Computed values

At the ωB97M(2) with measured sublimation enthalpies level, the reaction 1/2 [RuF5]2(g) + 5/2 HCHO(g) → Ru(s) + 5/2 CO(g) + 5 HF(g) (remark: the same calculation in ωB97M-V missed its lab check) shows an enthalpy change of the reaction at 298 K of -4.51 eV.

At the CCSD(T) with measured sublimation enthalpies and rev-vdW-DF2's formation energy of the solid level, the reaction Ti(N(CH3)2)3Cp(g) + 8 Al(CH3)2Cl(g) + 9/2 H2(g) → Al3Ti(s) + AlCp(g) + 4 Al(CH3)Cl2(g) + 3 CH3NCH2(g) + 12 CH4(g) shows an enthalpy change of the reaction at 298 K of -1.65 eV.

At the ωB97M-V with measured sublimation enthalpies level, the reaction Mo(acac)3(g) + 1/4 Al(CH3)3(g) → Mo(s) + 1/4 Al(acac)(CH3)2(g) + 5/2 CH3CHCHC(CH3)O(g) + 3/2 CO2(g) (acac: acetylacetonate) (remark: this method missed its lab check) shows an enthalpy change of the reaction at 298 K of 0.93 eV.

According to ωB97M-V with measured sublimation enthalpies, the reaction Ir(acac)3(g) + 69/4 O2(g) → Ir(s) + 15 CO2(g) + 21/2 H2O(g) (acac: acetylacetonate) (remark: this method missed its lab check) has an enthalpy change of the reaction at 298 K of -74.46 eV.

At the CCSD(T) with measured sublimation enthalpies level, the reaction Rh(CH2CHCH2)(CO)2(g) + 17/2 O3(g) → Rh(s) + 3 CO2(g) + 2 CO(g) + 17/2 O2(g) + 5/2 H2O(g) shows an enthalpy change of the reaction at 298 K of -31.49 eV.

At the ωB97M-V with measured sublimation enthalpies and rev-vdW-DF2's formation energy of the solid level, the reaction 5 Ni(CH2CHCH2)2(g) + 3/2 [AlCl3]2(g) → Ni5Al3(s) + 11/2 C2H4(g) + 19/2 C2H2(g) + 9 HCl(g) (remark: this method missed its lab check) shows an enthalpy change of the reaction at 298 K of 20.17 eV.

According to CCSD(T) with measured sublimation enthalpies and rev-vdW-DF2's formation energy of the solid, the reaction Ta(CH3)3Cl2(g) + 5 SiH2I2(g) → TaSi2(s) + 5/2 SiI4(g) + 1/2 SiCl2(g) + 3 H2(g) + 3 CH4(g) + HCl(g) has an enthalpy change of the reaction at 298 K of -2.90 eV.

At the ωB97M(2) with measured sublimation enthalpies and rev-vdW-DF2's formation energy of the solid level, the reaction MoCl5(g) + 9 SiH3Cl(g) → MoSi2(s) + 7 SiCl2(g) + 27/2 H2(g) (remark: the same calculation in ωB97M-V missed its lab check) shows an enthalpy change of the reaction at 298 K of 4.02 eV.

According to ωB97M-V with measured sublimation enthalpies and rev-vdW-DF2's formation energy of the solid, the reaction Ni(CH2CHCH2)Cp(g) + 2/3 Si3H8(g) → NiSi2(s) + CpH(g) + CH3CHCH2(g) + 5/3 H2(g) (remark: this method missed its lab check) has an enthalpy change of the reaction at 298 K of -3.14 eV.

According to ωB97M(2) with measured sublimation enthalpies and rev-vdW-DF2's formation energy of the solid, the reaction CoH(PF3)4(g) + 2 SiH4(g) → CoSi2(s) + 4 PF3(g) + 9/2 H2(g) (remark: the same calculation in ωB97M-V missed its lab check) has an enthalpy change of the reaction at 298 K of 2.29 eV.

At the ωB97M-V with measured sublimation enthalpies and rev-vdW-DF2's formation energy of the solid level, the reaction 3 Ir(acac)(CO)2(g) + 5 SiH4(g) → Ir3Si5(s) + 3 CH3C(O)CHCCH2(g) + 3/2 CO2(g) + 9/2 CO(g) + 10 H2(g) + 3/2 H2O(g) (acac: acetylacetonate) (remark: this method missed its lab check) shows an enthalpy change of the reaction at 298 K of 0.40 eV.